Calculated properties

## BaNa₂O₅Os [Immm, no. 71]
r²SCAN results
total magnetic moment per atom: 0.0 μ_B/atom

## Cl₈In₆Mn [R3̄, no. 148]
r2SCAN+U+rVV10 results
total magnetic moment per atom: 0.0 μ_B/atom

## Mg2Ni5AlB2 [P4/mbm]
r²SCAN results
total magnetic moment per atom: 0.0 μ_B/atom

## BrNbS [F4̄3m, no. 216]
r²SCAN results
total magnetic moment per atom: 0.2 μ_B/atom

## BaGeLa [P4/nmm, no. 129]
r²SCAN results
total magnetic moment per atom: 0.0 μ_B/atom

## CrSe₃U [Pnma, no. 62]
r²SCAN results
total magnetic moment per atom: 1.2 μ_B/atom

## Ba₁₇Ca₁₂ [I4̄3m, no. 217]
r²SCAN results
total magnetic moment per atom: 0.1 μ_B/atom

## CFe₂MgRu [P4/mmm, no. 123]
r²SCAN results
total magnetic moment per atom: 0.0 μ_B/atom

## FeMg₁₄O₁₆V [P4/mmm, no. 123]
r2SCAN+U results
total magnetic moment per atom: 0.0 μ_B/atom

## MnFe2 [Immm]
r²SCAN results
total magnetic moment per atom: 0.0 μ_B/atom

## Cl₆Fr₂Mo [Fm3̄m, no. 225]
r2SCAN+U+rVV10 results
total magnetic moment per atom: 0.2 μ_B/atom

## Hf2MnNi3 [P63/mmc]
r²SCAN results
total magnetic moment per atom: 0.0 μ_B/atom

## Eu2O2(SO4) [C2/c]
r²SCAN results
total magnetic moment per atom: 1.3 μ_B/atom

## langbeinite-type Be₃F₁₂K₂Mn₂
r2SCAN+U results
total magnetic moment per atom: 0.0 μ_B/atom

## C₃H₁₀CuO₈ [P1̄, no. 2]
r2SCAN+rVV10 results
total magnetic moment per atom: 0.0 μ_B/atom

## F₆NaNiTl [P3̄1c, no. 163]
r2SCAN+U results
total magnetic moment per atom: 0.2 μ_B/atom